Calculations on AgAlS2(101) with a ZnSe(110) overlayer with r2SCAN+rVV10 with HSE06 band edges yield a valence offset (film less substrate) of 0.40 eV and a conduction offset (film less substrate) of -0.45 eV.